Computed values

[PBE0-D3(BJ)] gas-phase reaction SiH2Et2 → SiH2Et + Et: DH_298 (bond dissociation enthalpy) = 342.3 kJ mol⁻¹, reaction entropy at 298 K and 1 bar = 196 J/(mol K)
[r²SCAN-D4//PBE0-D3(BJ)] the gas-phase reaction Zn(acac)2(OMe2) → Zn(acac)2 + Me2O, acac: acetylacetonato (remark: not checked against measurements; a ligand is only loosely held): DH_298 (bond dissociation enthalpy) = 24.2 kJ mol⁻¹
[PBE0-D3(BJ)] gas-phase reaction PtMe2(cod) → PtMe2 + cod, cod: 1,5-cyclooctadiene (remark: not checked against measurements): DH_298 (bond dissociation enthalpy) = 236.7 kJ mol⁻¹, reaction entropy at 298 K and 1 bar = 209 J/(mol K)
[r²SCAN-D4//PBE0-D3(BJ)] gas-phase reaction ScPhCl2 → ScCl2 + Ph (remark: not checked against measurements): DH_298 (bond dissociation enthalpy) = 316.9 kJ mol⁻¹
[PBE0-D3(BJ)] the gas-phase reaction Hf(MeCp)2Me(OMe) → Hf(MeCp)2(OMe) + Me (remark: not checked against measurements): DH_298 (bond dissociation enthalpy) = 263.6 kJ mol⁻¹, reaction entropy at 298 K and 1 bar = 170 J/(mol K)
[ωB97M-V//PBE0-D3(BJ)] gas-phase reaction AuMe(OH2) → AuMe + H2O (remark: this method missed its lab check): DH_298 (bond dissociation enthalpy) = 69.4 kJ mol⁻¹, ΔGr at 298 K and 1 bar = 35 kJ mol⁻¹, ΔGr at 500 K and 1 bar = 11 kJ mol⁻¹, ΔGr at 700 K and 1 bar = -12 kJ mol⁻¹
[ωB97M-V//PBE0-D3(BJ)] gas-phase reaction SiH3Cl → SiH2Cl + H: DH_298 (bond dissociation enthalpy) = 386.1 kJ mol⁻¹, ΔGr at 298 K and 1 bar = 348 kJ mol⁻¹, ΔGr at 500 K and 1 bar = 322 kJ mol⁻¹, ΔGr at 700 K and 1 bar = 295 kJ mol⁻¹
[PBE0-D3(BJ)] gas-phase reaction HfBr(NMe2)3 → HfBr(NMe2)2 + NMe2 (remark: not checked against measurements): DH_298 (bond dissociation enthalpy) = 387.7 kJ mol⁻¹, reaction entropy at 298 K and 1 bar = 206 J/(mol K)
[PBE0-D3(BJ)] the gas-phase reaction ZnCpCl → ZnCp + Cl: DH_298 (bond dissociation enthalpy) = 420.7 kJ mol⁻¹, reaction entropy at 298 K and 1 bar = 132 J/(mol K)
[CCSD(T)//PBE0-D3(BJ)] gas-phase reaction W(CO)4 → W(CO)3 + CO: DH_298 (bond dissociation enthalpy) = 172.4 kJ mol⁻¹
[r²SCAN-D4//PBE0-D3(BJ)] gas-phase reaction SnCpMe3 → SnMe3 + Cp (remark: not checked against measurements): DH_298 (bond dissociation enthalpy) = 222.8 kJ mol⁻¹
[PBE0-D3(BJ)] gas-phase reaction InH3(SMe2) → InH3 + Me2S (remark: this method missed its lab check): DH_298 (bond dissociation enthalpy) = 67.8 kJ mol⁻¹, reaction entropy at 298 K and 1 bar = 128 J/(mol K)
[PBE0-D3(BJ)] gas-phase reaction InHCl2 → InCl2 + H (remark: not checked against measurements): DH_298 (bond dissociation enthalpy) = 269.5 kJ mol⁻¹, reaction entropy at 298 K and 1 bar = 114 J/(mol K)
[ωB97M-V//PBE0-D3(BJ)] the gas-phase reaction IrI3 → IrI2 + I (remark: not checked against measurements; a ground state's spin is unsure; spin-orbit coupling is treated only roughly): DH_298 (bond dissociation enthalpy) = 133.3 kJ mol⁻¹, ΔGr at 298 K and 1 bar = 102 kJ mol⁻¹, ΔGr at 500 K and 1 bar = 80 kJ mol⁻¹, ΔGr at 700 K and 1 bar = 58 kJ mol⁻¹
[r²SCAN-D4//PBE0-D3(BJ)] gas-phase reaction ZrF3Cl → ZrF2Cl + F (remark: not checked against measurements): DH_298 (bond dissociation enthalpy) = 645.0 kJ mol⁻¹
[PBE0-D3(BJ)] the gas-phase reaction Li(thd) → Li + thd, thd: 2,2,6,6-tetramethyl-3,5-heptanedionato (remark: not checked against measurements): DH_298 (bond dissociation enthalpy) = 473.2 kJ mol⁻¹, reaction entropy at 298 K and 1 bar = 155 J/(mol K)